DFT results

compound, system, theory, remark, "infrared intensity (per cell, summed over both in-plane directions) [km/mol]"
otherwise hydrogen-saturated 2×1 silicon (001) surface, "band of the wag of SiH2 bonded to Ge and Si (one mode per cell) at the reacting site after the step Si2H6(g) → Si2H5* + H* (at the two atoms of one dimer (bare Si and bare Ge)), 2.4 nm² cell", DFT-PBEsol, "not checked against measurements; the product may have lower forms; rough, from few k-points", 210